First-principles data

CHCCH* on Rh(100) was studied in rev-vdW-DF2, where its nearest-neighbour C_ads–Rh_surf distance equals 2.05 angstrom, its maximum C-H bond length within the adsorbate equals 1.10 angstrom and its maximum C–C bond distance in the adsorbate equals 1.39 angstrom.
Within HSE06-D3(BJ)//r2SCAN+rVV10, the reaction O-H* + O-Ni(C5H5)* → (O)2Ni* + CpH (later ligand exchange; following O-H* + NiCp2 → O-Ni(C5H5)* + CpH; the grafted Ni is bonded to one O and one OH of the surface) on amorphous SiO₂ with 4.1×10¹⁴ OH/cm² (1.45 nm² slab cell) (remark: not checked against measurements; one patch of a glass that a learned potential made) is found to have an overall reaction energy, products separated of 1.93 eV, an energy change of reaction up to the adsorbed products of 0.70 eV and a product desorption energy of 1.23 eV.
A C atom (in C2H5; bonded to 2 H and C, and to Si of the surface) of reacted ZnEt2 (split into C2H5Zn (on N) and C2H5 (on Si)) on β-Si₃N₄ (10-10) surface without adsorbates (surface coverage 0.76 nm⁻²) was studied in r2SCAN ΔSCF on r2SCAN+rVV10 geometries (remark: its lab check passed, but had no case like this; other products may be lower), where its BE(C 1s) relative to E_vac of the surface prior to adsorption (single-line experimental calibration) equals 289.87 eV.
P-4m2 Si₃Ge with 3.8×10²⁰ As atoms/cm³ occupying 1.04% of the Si positions (chemically ordered alloy, neutral supercell dopants, site coordinated by 2 Si + 2 Ge, host r2SCAN lattice constants, mm2 site symmetry, SOC neglected) was studied in HSE06 on r2SCAN geometries (remark: this method missed its lab check; another form is close in energy, and other methods may prefer it), where its rigid-band electron optical effective mass of the undoped host at equal carrier density equals 0.422 m_e and its unscreened plasmon energy of the undoped host at matched electron density in the rigid-band approximation (RBA) equals 1.11 eV.
Within harmonic transition-state theory on RPBE//rev-vdW-DF2, the reaction Hf(NH2)(Cp)* → Hf(NH2)* + (Cp)* on Hf/N-terminated HfN(100) (remark: the saddle has no imaginary mode on a rigid slab; close to its periodic image, so may depend on the cell's size; DFT didn't follow the whole path) is found to have a lg(k_fwd/s⁻¹) at 200 °C of -7.6, a lg(k_fwd/s⁻¹) at 300 °C of -4.0, a lg(k_fwd/s⁻¹) at 400 °C of -1.5 and a lg(k_rev/s⁻¹) at 300 °C, site-normalised, unit coverages of 8.1.
Within r2SCAN meta-GGA, boron hopping between interstitial positions in Ru₂Al₃ intermetallic (space group I4/mmm) (remark: not checked against measurements) is found to have a classical energy barrier to three-dimensional migration (no ZPE) of 2.22 eV and a migration energy for three-dimensional diffusion including zero-point energy of 2.20 eV.
Within RPBE//r2SCAN+rVV10, the ligand transfer F* + HfCl4 → Cl* + HfFCl3, which hands Cl to a top La atom (originally bonded to 9 F) on LaF₃(0001) (lateral cell area of 1.33 nm²) (remark: not checked against measurements) is found to have an initial-state adsorption energy E_ads (negative values indicate binding) of 0.05 eV, a ΔE_rxn (separated reactants → separated products) of -0.18 eV, a ΔE_rxn (separated reactants → adsorbed products, before desorption) of -0.34 eV and an E_des of the gaseous product of 0.16 eV.
gaseous Sb2 (name: diantimony) was studied in CCSD(T)//ωB97X-D3(BJ) (remark: not checked against measurements; this method's vertical and adiabatic electronic energies are in an impossible order, so at least one is poor), where its electron affinity E(optimized neutral) − E(optimized anion) equals 1.31 eV and its E(neutral) − E(anion) at the anion's equilibrium geometry equals 1.19 eV.
Within r2SCAN meta-GGA, a nearest-neighbor P_Si–V_Si pair in 4H-SiC (4H polytype, charge -1, Cs symmetry, local vibrational mode: the highest of 2, mainly a stretch of C-P) is found to have a fraction of the mode's kinetic energy on a C atom 1.70 Å from the defect's P atom of 0.75 and a mode kinetic energy fraction on the defect P of 0.13.
A C atom (bonded to 3 H and C; one of 3 alike) of intact adsorbed tBuNH2 on surface-hydroxylated m-HfO₂(-111) (2.3 OH_t and 2.3 OH_br per nm²) (surface coverage 0.76 nm⁻²) was studied in PBEsol ΔSCF on r2SCAN+rVV10 geometries (remark: not checked against measurements), where its core-level C 1s binding-energy shift (relative to C bonded to 3 H and C in gaseous tBuNH2) equals -0.24 eV.
N penetration into Mo(111) (most weakly bound N adatom at a coverage of 9.7 atoms/nm² (5 per cell), the rest remaining adsorbed, from its most stable surface site to its most stable subsurface site within 2.15 Å of the surface) was studied in BEEF-vdW + harmonic transition-state theory on rescaled rev-vdW-DF2 geometries and vibrations (remark: not checked against measurements; the layer reconstructs the surface, and other reconstructions may be lower; a whole plane shifted sideways, so it may depend on the slab's size; rough, as the saddle is mainly a motion of other atoms; the saddle leads to a state with another adatom moved), where its common logarithm of the first-order rate constant (s⁻¹) at 200 °C equals -10.1, its common logarithm of the first-order rate constant (s⁻¹) at 300 °C equals -6.0 and its common logarithm of the first-order rate constant (s⁻¹) at 400 °C equals -3.2.
a threefold-coordinated Ga atom with one dangling bond and three N neighbours, near the interface between SiO₂ and the polar faces of Al₀.₂₅Ga₀.₇₅N (0.6 Å into the Al0.25Ga0.75N from interface 1, the metal face, (0001), of Al0.25Ga0.75N against SiO2, total charge 0, reaction: among the atoms of Ga-H + H′2, a step that breaks Ga-H and H-H and forms Ga-O and H-H) was studied in r2SCAN + harmonic transition-state theory (remark: one path at one site in one model; a more direct path may be much lower; the H2 is bound to the site; only H's modes are counted; no tunnelling; not checked against measurements), where its deuterium kinetic isotope effect (kH/kD) on the forward rate constant at 125 °C equals 2.3 and its deuterium kinetic isotope effect (kH/kD) on the forward rate constant at 400 °C equals 2.0.
Within r2SCAN+rVV10, the reaction Ca-O + H2 → Ca-H + H-O of one molecule with one Ca-O bond in a-CaMgSi₂O₆ (one 2.33-Å bond chosen as typical, the Ca under attack bonded to 8 O, the departing O to 1 Si, 1 Mg and 2 Ca at 84°, 91° and 140° to that bond) (remark: a learned potential made the glass; other bonds change too; rough, as the saddle's unstable mode wasn't resolved) is found to have a zero-point correction to ETS, with the free gas and the empty glass as reference of 0.16 eV.
the protonolysis of Si(CH₃)₂(N(CH₃)₂)(OH) by H₂O in the gas phase, yielding Si(CH₃)(N(CH₃)₂)(OH)₂ and CH₄ was studied in transition-state theory with Eckart tunneling on PW6B95-D3(BJ)//ωB97X-D3(BJ) (remark: the same calculation in ωB97M-V missed its lab check on rates), where its common logarithm of the high-pressure limiting rate coefficient in cm³ molecule⁻¹ s⁻¹ at 100 °C equals -38.8, its common logarithm of the high-pressure limiting rate coefficient in cm³ molecule⁻¹ s⁻¹ at 200 °C equals -33.9, its common logarithm of the high-pressure limiting rate coefficient in cm³ molecule⁻¹ s⁻¹ at 300 °C equals -30.6 and its common logarithm of the high-pressure limiting rate coefficient in cm³ molecule⁻¹ s⁻¹ at 400 °C equals -28.2.
Within HSE06 hybrid DFT, a nearest-neighbor Ga_In–Mo_In pair in cubic In₂O₃ (charge +2, spin 1/2, on the In site with 6 O at a mean 2.19 Å and the In site with 6 O at a mean 2.19 Å, about C1 symmetry, nucleus: O with 1 Mo at 1.95 Å and 3 In at 2.29 to 2.32 Å, 1.95 Å from the atom with the most spin) is found to have a ¹⁷O Fermi contact term of -3.23 MHz, a ¹⁷O anisotropic HFCC A_aniso (A∥ = A_iso + 2A_aniso) of -7.80 MHz, an eQV_zz/h at the ¹⁷O nucleus of 2.48 MHz, a nuclear quadrupole coupling asymmetry η of 0.25, an atomic spin population (Voronoi partitioning) of 0.049 electrons and an atomic p spin population ρp (PAW sphere) of 0.023 electrons.
Within RPBE, Cu in place of Sc at the Al₃Sc(111)/SiC(111) (3C polytype, Si-terminated) coincidence interface (areal solute density 1/1.16 nm⁻², commensurate 4:13 surface cells, θ = 13.9°, ε(SiC) = 4.1%, 4.1%) (remark: not checked against measurements; an idealized interface, with no sites tried inside the SiC) is found to have an impurity segregation energy at the most favourable site with respect to a substitutional lattice site in bulk Al₃Sc (negative = exothermic) of -1.23 eV.
the reaction Ni(CH2CHCH2)(Cp)* → Ni(Cp)* + CH2CHCH2* on Si-terminated NiSi2(111) precovered with 5.2 I per nm² (simulation cell of 1.15 nm² in the surface plane) was studied in r2SCAN+rVV10//rev-vdW-DF2 (remark: the same calculation in rev-vdW-DF2 missed its lab check on clean surfaces' barriers; any barrier to entering the layer is left out), where its Ea,app (from the gas-phase reactant) equals -0.69 eV.
Ir_Al in α-Al₂O₃ (space group R-3c) (charge -1, spin 1/2, about C1 symmetry, nucleus: O with 4 Al at 1.80 to 2.02 Å, 4.3 Å from the atom with the most spin) was studied in HSE06 hybrid DFT, where its principal component of A(¹⁷O) with the smallest absolute value equals -4.96 MHz, its oxygen-17 hyperfine interaction tensor eigenvalue with the middle absolute value equals -5.04 MHz, its ¹⁷O A-tensor eigenvalue of largest magnitude equals -7.12 MHz and its core contribution to the ¹⁷O Fermi contact term equals 0.39 MHz.
Within r2SCAN meta-GGA, a nearest-neighbor Oᵢ–Oᵢ pair in monoclinic ZrO₂ (charge +1, at a 3-fold site of O, C1 symmetry, local vibrational mode: the highest of 2, mainly a stretch of O-O) is found to have a mode kinetic energy fraction on O at 1.39 Å from the defect's O of 0.51, a kinetic-energy share of the mode on the defect's O lying closer to its nearest O neighbour of 0.42, a mode kinetic energy fraction on O at 1.47 Å from the defect's O of 0.03 and a fraction of the mode's kinetic energy on the defect O whose nearest-O distance is the longer of 0.03.
Mg on the W site at the (114)[1-10] symmetric tilt grain boundary in C11b WSi₂ (1 solute atom per 0.82 nm²) was studied in r2SCAN meta-GGA (remark: not checked against measurements), where its impurity segregation energy at the most favourable site with respect to a substitutional lattice site in bulk WSi₂ (negative = exothermic) equals -1.41 eV.
SiH₃Cl on Si-terminated tetragonal MoSi₂(112) with 16.9 preadsorbed F atoms per nm² (simulation cell of 1.24 nm² in the surface plane) was studied in optB88-vdW//rev-vdW-DF2 (remark: the same calculation in rev-vdW-DF2 missed its lab check on clean surfaces; the surface itself rearranges; the layer has a lower arrangement that the search missed; may include a further rebuilding of the surface), where its adsorption energy, with more negative values meaning stronger binding equals -0.44 eV and its change in adsorption energy relative to the clean surface (positive = weaker binding) equals -0.04 eV.
Ga_Zn at the ISF on the (111) plane in zinc sulfide ZnS (space group F-43m) (charge state +1) was studied in HSE06 on r2SCAN geometries (remark: not checked against measurements), where its dopant segregation energy at the site closest to the fault plane, taken from the side of the polar fault with the lower dopant energy, negative values meaning segregation is favored equals 0.009 eV and its dopant segregation energy at the most favorable site near the fault, taken from the side of the polar fault with the lower dopant energy, negative values meaning segregation is favored equals -0.007 eV.
Within ωB97M-V/SMD//B3LYP-D4, the third transition state for Si–O bond cleavage in SiF₃-OSiH₃ (SiO₂ cluster model) by H₃PO₄ in water (4 further explicit waters, etchant at 1 mol/L, associative path; at this point: H transfer) is found to have a Si-O Wiberg bond order (bond to the leaving group) of 0.46, an IAO charge on the central Si atom of 1.95 e and a charge of the departing O atom in the intrinsic atomic orbital basis of -0.90 e.
Zn impurity in tungsten carbide WC (space group P-6m2) (element-rich limits at μi = μi(pure element) or where a vacancy formation energy reaches zero, other compounds neglected) was studied in PBEsol on r2SCAN geometries (remark: the same calculation in r2SCAN missed its lab check), where its activation energy for W-vacancy-mediated diffusion at equilibrium under W-rich conditions, referenced to the most stable site equals 9.47 eV, its equilibrium activation energy Q for diffusion via C vacancies in the W-rich limit, measured from its lowest-energy site equals 5.88 eV, its equilibrium activation energy Q for diffusion via W vacancies in the C-rich limit, measured from its lowest-energy site equals 8.98 eV and its activation energy for C-vacancy-mediated diffusion at equilibrium under C-rich conditions, referenced to the most stable site equals 7.35 eV.